According to r²SCAN, HgCd5S4Te2 [No. 156] has an incompressibility of 52 GPa.
According to BLYP, Y2AuCd [No. 225] has an incompressibility of 68 GPa.
At the SevenNet-l3i5 (machine-learned potential) level, CuAs2O6 [No. 2] shows an incompressibility of 23 GPa.
At the PET-OMAD-S (machine-learned potential) level, Mg4Au3In [No. 166] shows an incompressibility of 73 GPa.
According to PET-MAD-S 1.6 (machine-learned potential), Cs2PdCdBr6 [No. 139] has an incompressibility of 16 GPa.
At the MACE-MPA-0 (machine-learned potential) level, TiMnCo2 [P4/mmm] shows an incompressibility of 179 GPa.
At the PET-OMat-S (machine-learned potential) level, UAgP2 [No. 139] shows an incompressibility of 101 GPa.
According to Stillinger-Weber (force field), Cd2Hg2SeTe3 [P3m1] has an incompressibility of 44 GPa.